Within r²SCAN on r²SCAN+rVV10 geometries, a Ti atom (in C8H19O3Ti; bonded to 3 O, and to 2 O of the surface) of the adsorbed product of the step O-Ti(OtBu)3* + H2O → O-Ti(OH)(OtBu)2* + tBuOH (earlier: Ti(OtBu)4 binds at O-H and loses OtBu as tBuOH) on hydroxylated anatase TiO2(001), with 4.7 terminal OH per nm² (coverage 0.78 per nm²) (remark: the real surface's full reconstruction is left out; the product may have lower forms) is found to have a Bader charge of Ti (ground state) of 2.26 e, a Bader charge of Ti (with the core hole, counting its charge) of 2.06 e and an adsorbate's gain of Bader electrons with the core hole (which overstates the charge transfer) of 0.51.